Calculated properties

At the binary-encounter-Bethe (BEB) theory on G0W0 levels//ωB97X-D3(BJ) level, gaseous Co(EtCp)2 (name: bis(ethylcyclopentadienyl)cobalt) (remark: not checked against measurements) shows a total electron-impact ionization cross section Q_ion(50 eV) of 38.3 Å², a total electron-impact ionization cross section Q_ion(70 eV) of 40.6 Å², a total electron-impact ionization cross section Q_ion(100 eV) of 39.7 Å², a total electron-impact ionization cross section Q_ion(200 eV) of 32.1 Å², a total electron-impact ionization cross section Q_ion(500 eV) of 19.3 Å² and a total electron-impact ionization cross section Q_ion(1000 eV) of 11.8 Å².
According to binary-encounter-Bethe (BEB) theory on G0W0 levels//ωB97X-D3(BJ), gaseous ZrF(OH)2 (name: fluorodihydroxozirconium) (remark: not checked against measurements) has a total electron-impact ionization cross section Q_ion(50 eV) of 9.18 Å², a total electron-impact ionization cross section Q_ion(70 eV) of 10.0 Å², a total electron-impact ionization cross section Q_ion(100 eV) of 10.2 Å², a total electron-impact ionization cross section Q_ion(200 eV) of 8.60 Å², a total electron-impact ionization cross section Q_ion(500 eV) of 5.34 Å² and a total electron-impact ionization cross section Q_ion(1000 eV) of 3.32 Å².
At the binary-encounter-Bethe (BEB) theory on G0W0 levels//ωB97X-D3(BJ) level, gaseous GeMe3(Me-amd) (name: (N,N'-dimethylacetamidinato)trimethylgermane) (remark: not checked against measurements) shows a total electron-impact ionization cross section Q_ion(50 eV) of 28.5 Å², a total electron-impact ionization cross section Q_ion(70 eV) of 29.9 Å², a total electron-impact ionization cross section Q_ion(100 eV) of 28.8 Å², a total electron-impact ionization cross section Q_ion(200 eV) of 22.5 Å², a total electron-impact ionization cross section Q_ion(500 eV) of 13.0 Å² and a total electron-impact ionization cross section Q_ion(1000 eV) of 7.84 Å².
According to binary-encounter-Bethe (BEB) theory on G0W0 levels//ωB97X-D3(BJ), gaseous Ni(dmamp)2 (name: bis(1-dimethylamino-2-methyl-2-propoxo)nickel) (remark: not checked against measurements) has a total electron-impact ionization cross section Q_ion(50 eV) of 45.0 Å², a total electron-impact ionization cross section Q_ion(70 eV) of 48.3 Å², a total electron-impact ionization cross section Q_ion(100 eV) of 47.8 Å², a total electron-impact ionization cross section Q_ion(200 eV) of 39.2 Å², a total electron-impact ionization cross section Q_ion(500 eV) of 23.8 Å² and a total electron-impact ionization cross section Q_ion(1000 eV) of 14.7 Å².
At the binary-encounter-Bethe (BEB) theory on G0W0 levels//ωB97X-D3(BJ) level, gaseous Rh(MeCp)(CO)2 (name: dicarbonyl(methylcyclopentadienyl)rhodium) (remark: not checked against measurements) shows a total electron-impact ionization cross section Q_ion(50 eV) of 25.3 Å², a total electron-impact ionization cross section Q_ion(70 eV) of 27.0 Å², a total electron-impact ionization cross section Q_ion(100 eV) of 26.6 Å², a total electron-impact ionization cross section Q_ion(200 eV) of 21.6 Å², a total electron-impact ionization cross section Q_ion(500 eV) of 13.0 Å² and a total electron-impact ionization cross section Q_ion(1000 eV) of 7.93 Å².
According to binary-encounter-Bethe (BEB) theory on G0W0 levels//ωB97X-D3(BJ), gaseous Ru(OAc) (name: (acetato)ruthenium) (remark: not checked against measurements) has a total electron-impact ionization cross section Q_ion(50 eV) of 14.7 Å², a total electron-impact ionization cross section Q_ion(70 eV) of 15.7 Å², a total electron-impact ionization cross section Q_ion(100 eV) of 15.5 Å², a total electron-impact ionization cross section Q_ion(200 eV) of 12.7 Å², a total electron-impact ionization cross section Q_ion(500 eV) of 7.71 Å² and a total electron-impact ionization cross section Q_ion(1000 eV) of 4.73 Å².
At the binary-encounter-Bethe (BEB) theory on Hartree-Fock orbitals with an ωB97M-V threshold level, gaseous Cu(nacnac)(OH2) (name: aqua(N,N'-dimethyl-2,4-pentanediiminato)copper) (remark: not checked against measurements) shows a total electron-impact ionization cross section Q_ion(50 eV) of 24.2 Å², a total electron-impact ionization cross section Q_ion(70 eV) of 26.3 Å², a total electron-impact ionization cross section Q_ion(100 eV) of 26.4 Å², a total electron-impact ionization cross section Q_ion(200 eV) of 22.2 Å², a total electron-impact ionization cross section Q_ion(500 eV) of 13.9 Å² and a total electron-impact ionization cross section Q_ion(1000 eV) of 8.65 Å².